compound  symmetry  system  theory  nuclear quadrupole coupling constant (NQCC) of gallium-69 [MHz]  EFG asymmetry (V_xx − V_yy)/V_zz  Voronoi spin population of the atom [electrons]  l = 0 projected spin population in the atom's PAW sphere [electrons]  p-projected spin magnetization within the atom's PAW sphere [electrons]  integrated d spin density inside the atomic PAW sphere [electrons]
GaN (gallium mononitride)  -  osmium dopant on a gallium site (Os_Ga), charge 0, spin 1/2, about Cs symmetry, nucleus: Ga with 4 N at 1.92 to 1.95 Å, 3.36 Å from the atom with the most spin, mean of 2 alike  HSE  -4.08  0.49  0.017  0.006  0.006  0.004
InGaZnO4 (indium gallium zinc oxide)  P2/m, #10  lithium–magnesium complex (Li_Zn–Mg_Zn), Ga and Zn ordered in rows, charge 0, spin 1/2, about C1 symmetry, nucleus: Ga with 4 O at 1.84 to 1.88 Å, 2.65 Å from the atom with the most spin  HSE  11.4  0.65  -0.004  -0.002  -0.004  0.001